Crystal; Space group; System; Functional; Remark; Result
(100) AuIn3 surface; Pmmn; 10.4 Å slab; DFT-PBEsol; -; theoretical band gap 0.00 eV
(100) BaIr2Sn2 surface; P4/nmm; 9.1 Å slab; DFT-r2SCAN; -; "mean distance to the nearest neighbour 2.747 Å; distance between the film's outermost nuclei 7.278 Å; shortest distance between two atoms 2.581 Å"
BaCuSr2; R3m; Hf dopant on a Sr site (Hf_Sr) (site 1 of 2), sublattice concentration 1/14; DFT-r2SCAN; -; "mean distance from the doped site to its 3 nearest neighbours 2.585 Å; change in volume per atom -3.494 %"
AgAl2V; P4/mmm; -; PET-OMat-S (machine-learned potential); -; lowest optical phonon at the zone centre (negative if imaginary) 71.67 cm⁻¹
SnGe7; Imm2; neutral Sn vacancy, 32-atom cell; DFT-r2SCAN; -; "mean outward shift of the defect site's first shell of neighbours -0.249 Å; largest shift of a host atom 0.365 Å"
(100) Pb4Se5Sn surface; C2/m; 6.2 Å slab; HSE12; -; ionization energy 4.81 eV
La2PtPd2; Immm; (001) surface, 8.0 Å film; HSE12s+SOC; -; work function 2.26 eV
(100) CdKNaS4Sn surface; I-4; 17.4 Å slab; DFT-r2SCAN; -; surface energy 0.35 J/m²
Ag4PdSr; F-43m; La dopant on a Sr site (La_Sr), sublattice concentration 1/4; rVV10; doubtful: it includes the strain energy of another functional's geometry; substitution energy -0.54 eV
Ga2In2Se5Te; Cm; two-dimensional structure, 2 monolayers; HISS; doubtful; electron affinity 6.01 eV
CrTa8; I4/mmm; -; HISS; -; density of states within about 0.2 eV of the Fermi level 0.938 states/eV per atom
Hf2Ga2Al; Fdd2; -; DFT-HSE06; -; density of states within about 0.2 eV of the Fermi level 0.405 states/eV per atom
Br6FeZr; C2/m; Cu dopant on a Fe site (Cu_Fe), sublattice concentration 1/4; rVV10; -; substitution energy 0.71 eV
Ag2CdP2S6; -; two-dimensional structure; DFT (LDA); -; ionization energy 6.30 eV
(100) AuInNi2 surface; I-4m2; 7.6 Å slab; DFT-PBEsol; -; surface energy 1.62 J/m²
stillwellite-type BBaO5P; -; -; HSE12; -; "theoretical widest gap near the Fermi level 8.092 eV; theoretical gap between filled and empty levels 8.092 eV"
(101) Ir3V2Zn surface; P4/mmm; 10.7 Å slab; HSEsol; -; work function 4.37 eV
AgAsCaO4; Cmcm; neutral As-on-Ag antisite (As_Ag), 28-atom host supercell; DFT-r2SCAN; -; "net spin moment of the cell 2 μB; largest spin moment on one atom 0.691 μB"
CHfNNb; P3m1; -; DFT (LDA); doubtful: it includes the strain energy of another functional's geometry; formation energy -1.44 eV per atom
Cs2LiMnO4; Cmc21; Fe dopant on a Mn site (Fe_Mn), sublattice concentration 1/4; DFT-HSE06; -; "theoretical widest gap near the Fermi level 2.498 eV; theoretical gap between filled and empty levels 2.498 eV; net spin moment of the cell 9 μB; largest spin moment on one atom 2.342 μB"
Br6K2V; -; thin film exposing the (111) face, thickness: approx. 12 Å, indexing: ordered cell; DFT-PBEsol; -; work function 5.44 eV
wolframite-type MgMoO4; P2/c; (001) surface, 4.9 Å film; TM; -; electron affinity 3.71 eV
BRh2; Pnnm; -; DFT-PBEsol; -; elastic Debye temperature 384.7 K
Ag6O8SSi; I41/amd; Zn dopant on an Ag site (Zn_Ag) (4-fold site), sublattice concentration 1/12; DFT-HSE06; -; "theoretical widest gap near the Fermi level 0.836 eV; theoretical gap between filled and empty levels 0.000 eV"